Calculations on F substituting for O (next to 1 Ge and 2 Hf) in HfGeO4 (Cmmm) (under -0.8% of biaxial strain in the (010) plane (on the ordered crystal's own axes), 12.5% F) with DFT (PBEsol) yield a lattice constant a of 6.453 Å, a lattice constant b of 6.639 Å, a lattice constant c of 3.019 Å, a mean distance from the doped site to its 3 nearest neighbours of 2.129 Å and a change in volume per atom of -0.269 %.
Calculations on Al4Te2SeS (P3m1, No. 156) with PBE+D3(BJ) yield a lattice constant a of 3.859 Å and a lattice constant c of 16.47 Å.
With DFT (PBE), we obtain for Ga substituting for Pb in PbSiGe2 (Pmm2) (1 in 8) a lattice constant a of 4.163 Å, a lattice constant b of 4.217 Å, a lattice constant c of 6.058 Å, a mean distance from the doped site to its 4 nearest neighbours of 2.472 Å and a change in volume per atom of -2.189 %.
With DFT (PBEsol), we obtain for HfSiO (P4/nmm, No. 129) a lattice constant a of 3.265 Å, a lattice constant c of 7.170 Å, a density of 9.672 g/cm³, a mean distance to the nearest neighbour of 2.210 Å and a shortest distance between two atoms of 2.161 Å.